Calculated properties

Pd_4 cluster on the clean RuO2(110) surface, lowest heaped or upright form
functional: DFT-PBEsol
remark: the slab's magnetism may be an artefact
shortest Pd-Pd distance within the cluster: 2.50 Å
shortest distance to a surface O atom: 2.01 Å
net Bader charge on the cluster: 0.73 e
net Hirshfeld spin moment on the cluster: 0.0 μB
adhesion energy against the free cluster frozen in this shape (positive if bound): 5.58 eV

Pd2 adsorbed on clean wurtzite ZnO(10-10), lowest flat-lying form
functional: r2SCAN+rVV10
shortest Pd-Pd distance within the cluster: 2.52 Å
shortest distance to a surface O atom: 2.12 Å
net Bader charge on the cluster: 0.16 e
net Hirshfeld spin moment on the cluster: 1.6 μB
adhesion energy against the free cluster frozen in this shape (positive if bound): 3.59 eV